DFT results

[VASP (PBEsol with hybrid band edges)] 4H-SiC:Al ([Al] = 10^20.1 cm⁻³, growth temperature 2050 °C, anion share 1): log10 of the holes per cm³ = 17.69, log10 of the compensating charge per cm³ = 17.73, supersaturation = -0.0553 eV